Relaxed structures from a DFT study of a single Al adatom on Al(111) with Ga in a quarter of its top layer

They can include metastable forms and reference structures, such as a clean host or a free molecule. Learned potentials proposed many of the starting structures, and made any amorphous part.

A clean slab (Al60Ga4), relaxed in r2SCAN+rVV10 with the first 32 atoms held:
64
Lattice="11.284 0 0 5.642 9.7722 0 0 0 22.4" pbc="T T F"
Al 1.411 0.814 2
Al 4.232 0.814 2
Al 7.053 0.814 2
Al 9.874 0.814 2
Al 2.821 3.257 2
Al 5.642 3.257 2
Al 8.463 3.257 2
Al 11.284 3.257 2
Al 4.232 5.701 2
Al 7.053 5.701 2
Al 9.874 5.701 2
Al 12.695 5.701 2
Al 5.642 8.144 2
Al 8.463 8.144 2
Al 11.284 8.144 2
Al 14.105 8.144 2
Al 2.821 1.629 4.303
Al 5.642 1.629 4.303
Al 8.463 1.629 4.303
Al 11.284 1.629 4.303
Al 4.232 4.072 4.303
Al 7.053 4.072 4.303
Al 9.874 4.072 4.303
Al 12.695 4.072 4.303
Al 5.642 6.515 4.303
Al 8.463 6.515 4.303
Al 11.284 6.515 4.303
Al 14.105 6.515 4.303
Al 7.053 8.958 4.303
Al 9.874 8.958 4.303
Al 12.695 8.958 4.303
Al 15.515 8.958 4.303
Al 0.001 0.001 6.594
Al 2.82 0.001 6.594
Al 5.643 0.001 6.594
Al 8.462 0.001 6.594
Al 1.411 2.442 6.594
Al 4.231 2.443 6.585
Al 7.053 2.442 6.594
Al 9.873 2.443 6.585
Al 2.822 4.887 6.594
Al 5.641 4.887 6.594
Al 8.464 4.887 6.594
Al 11.283 4.887 6.594
Al 4.232 7.328 6.594
Al 7.053 7.329 6.585
Al 9.874 7.328 6.594
Al 12.695 7.329 6.585
Ga 1.411 0.814 8.941
Al 4.232 0.814 8.901
Ga 7.053 0.814 8.941
Al 9.874 0.814 8.901
Al 2.821 3.257 8.901
Al 5.642 3.257 8.901
Al 8.463 3.257 8.901
Al 11.284 3.257 8.901
Ga 4.232 5.701 8.941
Al 7.053 5.701 8.901
Ga 9.874 5.701 8.941
Al 12.695 5.701 8.901
Al 5.642 8.144 8.901
Al 8.463 8.144 8.901
Al 11.284 8.144 8.901
Al 14.105 8.144 8.901

A clean slab (Al60Ga4), relaxed in PBEsol with the first 32 atoms held:
64
Lattice="11.3542 0 0 5.6771 9.833 0 0 0 22.5393" pbc="T T F"
Al 1.419 0.819 2.012
Al 4.258 0.819 2.012
Al 7.096 0.819 2.012
Al 9.935 0.819 2.012
Al 2.839 3.278 2.012
Al 5.677 3.278 2.012
Al 8.516 3.278 2.012
Al 11.354 3.278 2.012
Al 4.258 5.736 2.012
Al 7.096 5.736 2.012
Al 9.935 5.736 2.012
Al 12.774 5.736 2.012
Al 5.677 8.194 2.012
Al 8.516 8.194 2.012
Al 11.354 8.194 2.012
Al 14.193 8.194 2.012
Al 2.838 1.639 4.33
Al 5.677 1.639 4.33
Al 8.516 1.639 4.33
Al 11.354 1.639 4.33
Al 4.258 4.097 4.33
Al 7.096 4.097 4.33
Al 9.935 4.097 4.33
Al 12.774 4.097 4.33
Al 5.677 6.555 4.33
Al 8.516 6.555 4.33
Al 11.354 6.555 4.33
Al 14.193 6.555 4.33
Al 7.096 9.014 4.33
Al 9.935 9.014 4.33
Al 12.774 9.014 4.33
Al 15.612 9.014 4.33
Al 0.002 0.001 6.621
Al 2.837 0.001 6.621
Al 5.679 0.001 6.621
Al 8.514 0.001 6.621
Al 1.419 2.457 6.621
Al 4.258 2.458 6.611
Al 7.096 2.457 6.621
Al 9.935 2.458 6.611
Al 2.84 4.917 6.621
Al 5.676 4.917 6.621
Al 8.517 4.917 6.621
Al 11.353 4.917 6.621
Al 4.258 7.373 6.621
Al 7.096 7.375 6.611
Al 9.935 7.373 6.621
Al 12.774 7.375 6.611
Al 4.258 0.82 8.937
Al 9.935 0.82 8.937
Al 2.839 3.277 8.937
Al 5.676 3.277 8.937
Al 8.517 3.277 8.937
Al 11.353 3.277 8.937
Al 7.096 5.737 8.937
Al 12.774 5.737 8.937
Al 5.678 8.194 8.937
Al 8.515 8.194 8.937
Al 11.355 8.194 8.937
Al 14.192 8.194 8.937
Ga 1.419 0.819 8.985
Ga 7.096 0.819 8.985
Ga 4.258 5.736 8.985
Ga 9.935 5.736 8.985

A clean slab (Al60Ga4), relaxed in RPBE with the first 32 atoms held:
64
Lattice="11.4993 0 0 5.7497 9.9587 0 0 0 22.8274" pbc="T T F"
Al 1.437 0.83 2.038
Al 4.312 0.83 2.038
Al 7.187 0.83 2.038
Al 10.062 0.83 2.038
Al 2.875 3.32 2.038
Al 5.75 3.32 2.038
Al 8.625 3.32 2.038
Al 11.499 3.32 2.038
Al 4.312 5.809 2.038
Al 7.187 5.809 2.038
Al 10.062 5.809 2.038
Al 12.937 5.809 2.038
Al 5.75 8.299 2.038
Al 8.624 8.299 2.038
Al 11.499 8.299 2.038
Al 14.374 8.299 2.038
Al 2.875 1.66 4.385
Al 5.75 1.66 4.385
Al 8.625 1.66 4.385
Al 11.499 1.66 4.385
Al 4.312 4.149 4.385
Al 7.187 4.149 4.385
Al 10.062 4.149 4.385
Al 12.937 4.149 4.385
Al 5.75 6.639 4.385
Al 8.624 6.639 4.385
Al 11.499 6.639 4.385
Al 14.374 6.639 4.385
Al 7.187 9.129 4.385
Al 10.062 9.129 4.385
Al 12.937 9.129 4.385
Al 15.812 9.129 4.385
Al 0.006 0.004 6.699
Al 2.869 0.004 6.699
Al 5.756 0.004 6.699
Al 8.618 0.004 6.699
Al 1.437 2.483 6.699
Al 4.312 2.49 6.682
Al 7.187 2.483 6.699
Al 10.062 2.49 6.682
Al 2.881 4.983 6.699
Al 5.744 4.983 6.699
Al 8.631 4.983 6.699
Al 11.493 4.983 6.699
Al 4.312 7.462 6.699
Al 7.187 7.469 6.682
Al 10.062 7.462 6.699
Al 12.937 7.469 6.682
Al 4.312 0.831 9.03
Al 10.062 0.831 9.03
Al 2.876 3.319 9.03
Al 5.749 3.319 9.03
Al 8.625 3.319 9.03
Al 11.499 3.319 9.03
Al 7.187 5.81 9.03
Al 12.937 5.81 9.03
Al 5.75 8.299 9.03
Al 8.624 8.299 9.03
Al 11.5 8.299 9.03
Al 14.373 8.299 9.03
Ga 1.437 0.83 9.176
Ga 7.187 0.83 9.176
Ga 4.312 5.809 9.176
Ga 10.062 5.809 9.176
